Relaxed structures from a DFT study of Al(N(CH3)2)3 adsorbed on Al-terminated RuAl(100) precovered with 1.9 Me-amd per nm²

They can include metastable forms and reference structures, such as a clean host or a free molecule. Learned potentials proposed many of the starting structures, and made any amorphous part.

A slab (Al73C18H45N9Ru54), relaxed in rev-vdW-DF2 with the first 72 atoms held:
199
Lattice="12.6974 0 0 0 12.6974 0 0 0 35" pbc="T T F"
Al 0 0 6
Al 4.233 0 6
Al 8.465 0 6
Al 2.116 2.116 6
Al 6.349 2.116 6
Al 10.581 2.116 6
Al 0 4.233 6
Al 4.233 4.233 6
Al 8.465 4.233 6
Al 2.116 6.349 6
Al 6.349 6.349 6
Al 10.581 6.349 6
Al 0 8.465 6
Al 4.233 8.465 6
Al 8.465 8.465 6
Al 2.116 10.581 6
Al 6.349 10.581 6
Al 10.581 10.581 6
Ru 2.116 0 7.496
Ru 6.349 0 7.496
Ru 10.581 0 7.496
Ru 0 2.116 7.496
Ru 4.233 2.116 7.496
Ru 8.465 2.116 7.496
Ru 2.116 4.233 7.496
Ru 6.349 4.233 7.496
Ru 10.581 4.233 7.496
Ru 0 6.349 7.496
Ru 4.233 6.349 7.496
Ru 8.465 6.349 7.496
Ru 2.116 8.465 7.496
Ru 6.349 8.465 7.496
Ru 10.581 8.465 7.496
Ru 0 10.581 7.496
Ru 4.233 10.581 7.496
Ru 8.465 10.581 7.496
Al 0 0 8.993
Al 4.233 0 8.993
Al 8.465 0 8.993
Al 2.116 2.116 8.993
Al 6.349 2.116 8.993
Al 10.581 2.116 8.993
Al 0 4.233 8.993
Al 4.233 4.233 8.993
Al 8.465 4.233 8.993
Al 2.116 6.349 8.993
Al 6.349 6.349 8.993
Al 10.581 6.349 8.993
Al 0 8.465 8.993
Al 4.233 8.465 8.993
Al 8.465 8.465 8.993
Al 2.116 10.581 8.993
Al 6.349 10.581 8.993
Al 10.581 10.581 8.993
Ru 2.116 0 10.489
Ru 6.349 0 10.489
Ru 10.581 0 10.489
Ru 0 2.116 10.489
Ru 4.233 2.116 10.489
Ru 8.465 2.116 10.489
Ru 2.116 4.233 10.489
Ru 6.349 4.233 10.489
Ru 10.581 4.233 10.489
Ru 0 6.349 10.489
Ru 4.233 6.349 10.489
Ru 8.465 6.349 10.489
Ru 2.116 8.465 10.489
Ru 6.349 8.465 10.489
Ru 10.581 8.465 10.489
Ru 0 10.581 10.489
Ru 4.233 10.581 10.489
Ru 8.465 10.581 10.489
Al 2.118 2.123 11.948
Al 8.464 8.467 11.949
Al 4.243 -0.001 11.953
Al 8.463 0.002 11.955
Al 6.356 2.105 11.965
Al 10.58 2.129 11.975
Al 4.225 4.239 11.962
Al 8.47 4.226 11.955
Al 12.691 4.233 11.969
Al 6.352 6.347 11.955
Al 10.589 6.346 11.966
Al 2.115 6.357 11.962
Al 0.017 8.455 11.985
Al 4.218 8.464 11.974
Al 2.115 10.567 11.957
Al 6.346 10.586 11.962
Al 10.578 10.594 11.964
Al 12.688 12.686 11.956
Ru 2.118 0.002 13.485
Ru 10.583 0.032 13.541
Ru 4.234 2.115 13.535
Ru 8.495 2.116 13.54
Ru 12.685 2.124 13.507
Ru 2.087 4.225 13.527
Ru 6.345 4.229 13.522
Ru 10.597 4.254 13.54
Ru 8.496 6.349 13.514
Ru 12.679 6.328 13.533
Ru 4.241 6.376 13.539
Ru 6.335 8.479 13.502
Ru 10.595 8.459 13.496
Ru 4.248 10.565 13.517
Ru 8.431 10.579 13.526
Ru 12.696 10.552 13.549
Ru 2.118 8.468 13.578
Ru 6.343 12.666 13.556
Al 0.006 0.002 14.749
Al 8.481 4.235 14.742
Al 2.098 6.342 14.731
Al 6.376 6.37 14.745
Al 8.468 8.461 14.733
Al 2.138 10.593 14.749
Al 10.559 10.579 14.742
Al 8.469 12.692 14.745
Al 2.092 2.11 14.754
Al 6.369 2.101 14.765
Al 4.21 4.253 14.759
Al 4.221 12.674 14.764
Al 12.659 4.206 14.947
Al 10.617 6.383 14.941
Al 12.669 8.405 14.943
Al 10.625 2.18 14.951
Al 4.261 8.499 14.954
Al 6.308 10.531 14.958
N 10.851 2.319 16.907
N 12.538 3.951 16.903
N 10.699 6.684 16.893
N 12.386 8.319 16.897
N 4.554 8.581 16.909
N 6.185 10.273 16.912
H 9.095 1.214 17.11
H 9.56 4.95 17.128
H 0.952 5.704 17.103
H 2.902 7.324 17.12
H 1.411 9.474 17.136
H 7.292 12.026 17.128
C 11.783 3.047 17.544
C 11.424 7.621 17.523
C 5.478 9.321 17.544
C 9.974 1.477 17.719
C 0.711 4.811 17.703
C 9.799 5.861 17.7
C 3.784 7.626 17.705
C 0.502 9.226 17.706
C 7.041 11.136 17.725
H 8.84 6.367 17.927
H 4.35 6.704 17.934
H 12.688 10.18 17.931
H 10.453 0.529 18.031
H 1.666 4.323 17.971
H 7.996 10.652 18.01
H 9.598 1.997 18.616
H 0.224 5.169 18.625
H 10.257 5.535 18.649
H 3.413 8.059 18.649
H 6.538 11.493 18.639
H 0.83 8.767 18.654
C 12 2.821 19.027
C 11.122 7.931 18.975
C 5.751 9.053 19.01
H 10.079 7.701 19.219
H 11.291 8.994 19.189
H 11.795 1.778 19.296
H 0.336 3.046 19.314
H 5.608 7.992 19.25
H 6.778 9.324 19.279
H 11.336 3.455 19.639
H 11.763 7.352 19.663
H 5.074 9.632 19.661
H 7.976 6.316 20.994
H 7.677 4.562 21.095
H 9.35 5.177 21.075
H 8.624 9.09 21.059
C 8.328 5.383 21.459
H 9.697 7.941 21.904
C 9.052 8.82 22.048
H 6.68 10.04 22.33
H 9.7 9.665 22.358
N 8.31 5.482 22.907
N 8.021 8.55 23.033
H 9.78 3.981 23.228
H 8.097 3.398 23.286
C 7.176 9.707 23.265
C 8.752 4.255 23.543
H 7.757 10.571 23.647
Al 7.795 6.948 23.799
H 6.388 9.48 23.997
H 8.756 4.36 24.637
H 6.299 4.862 25.072
N 7.041 6.809 25.413
C 6.323 5.628 25.859
H 5.274 5.869 26.125
H 7.625 8.725 26.076
C 7.06 7.849 26.424
H 6.037 8.187 26.687
H 6.788 5.177 26.759
H 7.533 7.495 27.362

A slab (Al73C18H45N9Ru54), relaxed in rev-vdW-DF2 with the first 72 atoms held:
199
Lattice="12.6974 0 0 0 12.6974 0 0 0 35" pbc="T T F"
Al 0 0 6
Al 4.233 0 6
Al 8.465 0 6
Al 2.116 2.116 6
Al 6.349 2.116 6
Al 10.581 2.116 6
Al 0 4.233 6
Al 4.233 4.233 6
Al 8.465 4.233 6
Al 2.116 6.349 6
Al 6.349 6.349 6
Al 10.581 6.349 6
Al 0 8.465 6
Al 4.233 8.465 6
Al 8.465 8.465 6
Al 2.116 10.581 6
Al 6.349 10.581 6
Al 10.581 10.581 6
Ru 2.116 0 7.496
Ru 6.349 0 7.496
Ru 10.581 0 7.496
Ru 0 2.116 7.496
Ru 4.233 2.116 7.496
Ru 8.465 2.116 7.496
Ru 2.116 4.233 7.496
Ru 6.349 4.233 7.496
Ru 10.581 4.233 7.496
Ru 0 6.349 7.496
Ru 4.233 6.349 7.496
Ru 8.465 6.349 7.496
Ru 2.116 8.465 7.496
Ru 6.349 8.465 7.496
Ru 10.581 8.465 7.496
Ru 0 10.581 7.496
Ru 4.233 10.581 7.496
Ru 8.465 10.581 7.496
Al 0 0 8.993
Al 4.233 0 8.993
Al 8.465 0 8.993
Al 2.116 2.116 8.993
Al 6.349 2.116 8.993
Al 10.581 2.116 8.993
Al 0 4.233 8.993
Al 4.233 4.233 8.993
Al 8.465 4.233 8.993
Al 2.116 6.349 8.993
Al 6.349 6.349 8.993
Al 10.581 6.349 8.993
Al 0 8.465 8.993
Al 4.233 8.465 8.993
Al 8.465 8.465 8.993
Al 2.116 10.581 8.993
Al 6.349 10.581 8.993
Al 10.581 10.581 8.993
Ru 2.116 0 10.489
Ru 6.349 0 10.489
Ru 10.581 0 10.489
Ru 0 2.116 10.489
Ru 4.233 2.116 10.489
Ru 8.465 2.116 10.489
Ru 2.116 4.233 10.489
Ru 6.349 4.233 10.489
Ru 10.581 4.233 10.489
Ru 0 6.349 10.489
Ru 4.233 6.349 10.489
Ru 8.465 6.349 10.489
Ru 2.116 8.465 10.489
Ru 6.349 8.465 10.489
Ru 10.581 8.465 10.489
Ru 0 10.581 10.489
Ru 4.233 10.581 10.489
Ru 8.465 10.581 10.489
Al 2.118 2.123 11.948
Al 8.463 8.466 11.95
Al 4.243 0.001 11.952
Al 8.463 0.002 11.955
Al 6.357 2.106 11.966
Al 10.58 2.129 11.975
Al 4.225 4.24 11.962
Al 8.47 4.226 11.955
Al 12.691 4.233 11.97
Al 6.351 6.348 11.956
Al 10.59 6.345 11.966
Al 2.115 6.356 11.962
Al 0.016 8.454 11.984
Al 4.218 8.463 11.974
Al 2.114 10.568 11.955
Al 6.347 10.585 11.961
Al 10.578 10.594 11.963
Al 12.689 12.687 11.956
Ru 2.118 0.002 13.486
Ru 10.583 0.032 13.539
Ru 4.234 2.116 13.536
Ru 8.495 2.116 13.542
Ru 12.685 2.124 13.508
Ru 2.088 4.226 13.525
Ru 6.345 4.23 13.524
Ru 10.598 4.253 13.541
Ru 8.497 6.348 13.512
Ru 12.679 6.328 13.535
Ru 4.24 6.377 13.542
Ru 6.334 8.48 13.507
Ru 10.594 8.458 13.497
Ru 4.248 10.567 13.51
Ru 8.43 10.58 13.525
Ru 12.695 10.553 13.545
Ru 2.117 8.468 13.575
Ru 6.344 12.669 13.552
Al 0.006 0 14.748
Al 8.482 4.236 14.744
Al 2.097 6.342 14.734
Al 6.377 6.37 14.745
Al 8.468 8.461 14.734
Al 2.139 10.593 14.746
Al 10.558 10.579 14.741
Al 8.47 12.692 14.745
Al 2.092 2.111 14.754
Al 6.37 2.102 14.765
Al 4.21 4.254 14.76
Al 4.222 12.674 14.761
Al 12.661 4.207 14.946
Al 10.617 6.382 14.939
Al 12.669 8.408 14.939
Al 4.256 8.502 14.95
Al 10.626 2.177 14.95
Al 6.306 10.536 14.952
N 10.874 2.295 16.905
N 12.541 3.948 16.9
N 10.706 6.683 16.89
N 12.368 8.342 16.892
N 4.528 8.612 16.905
N 6.163 10.298 16.905
H 9.146 1.149 17.119
H 9.604 4.928 17.137
H 0.927 5.717 17.11
H 2.858 7.38 17.116
H 1.351 9.56 17.121
H 7.256 12.061 17.115
C 11.807 3.025 17.538
C 11.41 7.638 17.515
C 5.444 9.36 17.54
C 10.028 1.423 17.718
C 0.698 4.819 17.706
C 9.826 5.846 17.704
C 3.738 7.679 17.708
C 0.45 9.285 17.693
C 7.003 11.176 17.719
H 8.86 6.333 17.936
H 12.603 10.225 17.905
H 10.53 0.481 18.011
H 1.659 4.345 17.98
H 4.29 6.753 17.959
H 7.957 10.702 18.024
H 9.655 1.923 18.628
H 0.2 5.167 18.627
H 3.362 8.131 18.64
H 0.791 8.85 18.648
H 6.484 11.541 18.62
H 10.298 5.535 18.652
C 12.056 2.774 19.011
C 11.085 7.966 18.957
C 5.696 9.117 19.014
H 10.038 7.739 19.188
H 11.252 9.03 19.158
H 11.877 1.722 19.261
H 0.392 3.014 19.284
H 5.533 8.065 19.273
H 6.724 9.377 19.287
H 11.392 3.381 19.649
H 5.022 9.721 19.646
H 11.712 7.396 19.665
H 7.429 0.14 20.825
H 8.591 11.491 20.953
H 6.854 11.206 21.253
H 10.339 9.23 21.436
C 7.685 11.926 21.403
H 12.384 10.393 22.282
H 8.831 9.376 22.378
C 9.927 9.336 22.459
N 7.892 12.226 22.808
H 6.482 1.122 22.932
H 10.188 8.409 23.009
N 10.44 10.515 23.13
C 11.884 10.476 23.268
H 5.83 12.205 23.309
C 6.727 0.15 23.409
Al 9.409 11.867 23.681
H 12.258 11.39 23.753
H 12.218 9.609 23.874
H 6.888 0.332 24.481
H 8.867 1.887 24.474
N 9.891 0.149 25.095
C 9.483 1.525 25.309
H 10.359 2.198 25.398
H 11.032 11.311 25.984
H 8.893 1.639 26.241
C 10.733 12.352 26.168
H 11.656 0.26 26.277
H 10.21 12.384 27.145
